Computed values

Q: What does OFR2 give for LiO8 in C2, no. 5 ((001) in-plane biaxial strain of -0.8%)?
A: The computed bandgap is 0.00 eV.

Task: estimate the r2SCAN result for La2Ti2GeO9 in C2/m, no. 12.
Answer: computed bandgap 3.08 eV

Q: What does r2SCAN give for ScRuP in P-62m, no. 189?
A: The computed bandgap is 0.00 eV.

Q: What does HSE06 give for Mg2CdZnTe4 in P-4m2?
A: The computed bandgap is 2.39 eV.

Task: estimate the r²SCANh result for Li2AlH5 in P4/mmm, no. 123.
Answer: computed bandgap 2.55 eV

Task: estimate the N12-SX result for RbK2LaBr6 in R3, no. 146.
Answer: computed bandgap 5.86 eV

Task: estimate the HSE06 result for Li4RaSb2 in R-3m, no. 166 ((0001) in-plane biaxial strain of -0.5%).
Answer: computed bandgap 0.98 eV

Task: estimate the HSE06 result for InAlO3 in R3m, no. 160 (+1% [11-20] uniaxial strain).
Answer: computed bandgap 3.86 eV

Task: estimate the GAM result for Ti3MgC in Pm-3m, no. 221 (lattice fixed to that of Ti3AlC).
Answer: computed bandgap 0.00 eV

Q: What does LDA give for Ga4NP2As in Pmm2, no. 25?
A: The computed bandgap is 0.17 eV.

Q: What does HSE06 give for NaLiS2 in P-6m2?
A: The computed bandgap is 1.67 eV.

Task: estimate the BEEF-vdW result for rhombohedral lanthanum orthoferrite.
Answer: computed bandgap 0.00 eV

Q: What does PBE0 give for Ba2ZnTe2F2 in P-4m2?
A: The computed bandgap is 3.08 eV.

Q: What does PBEsol give for Ca4OS3 in Pmn2_1, no. 31?
A: The computed bandgap is 2.81 eV.

Task: estimate the HSE06 result for Nb5Mo3 in P4/mmm, no. 123 (at a pressure of 1.5 GPa).
Answer: computed bandgap 0.00 eV

Q: What does HSE06 give for Ca4SnAs in P4/mmm, no. 123?
A: The computed bandgap is 0.00 eV.

Task: estimate the HSE06 result for MoO2I2 in C2/c, no. 15 (at a pressure of 6 GPa).
Answer: computed bandgap 0.00 eV

Q: What does PBEsol give for MgZnTl2F6 in Fm-3m?
A: The computed bandgap is 3.90 eV.

Q: What does HISS+SOC give for KNa2Sc3Se6 in Cm, no. 8?
A: The computed bandgap is 2.59 eV.

Task: estimate the r2SCAN result for Sc3AlN4 in R-3m.
Answer: computed bandgap 0.62 eV

Q: What does HSE03+SOC give for PdCd in P4/mmm?
A: The computed bandgap is 0.00 eV.

Task: estimate the DD-RSH-CAM result for Cu2TeI3Br3 in P1, no. 1.
Answer: computed bandgap 2.28 eV

Q: What does rVV10 give for Ba2Au in P-3m1, no. 164?
A: The computed bandgap is 0.00 eV.

Task: estimate the LDA result for indium(III) nitride in F-43m, no. 216 (+2.4% [111] uniaxial strain).
Answer: computed bandgap 0.00 eV
Measurements on unstrained InN (zincblende, F-43m) find a band gap of 0.61 eV (direct).

Task: estimate the PBEsol result for Sc4AuGa3 in P4/mmm.
Answer: computed bandgap 0.00 eV

Q: What does DD-r²SCANH give for CNH6F in R3m, no. 160 ((0001) in-plane biaxial strain of +1.5%)?
A: The computed bandgap is 11.35 eV.

Q: What does HISS+SOC give for Pd4Au3Al in I4/mmm (on the lattice of Pd4Zn3Al)?
A: The computed bandgap is 0.00 eV.

Task: estimate the HSE06 result for FeAuF6 in R-3, no. 148 ((10-10) in-plane biaxial strain of -1.6%).
Answer: computed bandgap 2.62 eV

Q: What does HSE06 give for tetragonal cesium superoxide?
A: The computed bandgap is 0.00 eV.

Task: estimate the M06 result for Be4SeTe3 in P-4m2 (at 6 GPa).
Answer: computed bandgap 3.33 eV

Task: estimate the AM05 result for HgSnAsSb in I2_12_12_1, no. 24.
Answer: computed bandgap 0.00 eV

Task: estimate the HSE06 result for Cd3MgSeTe3 in Pmm2, no. 25.
Answer: computed bandgap 1.78 eV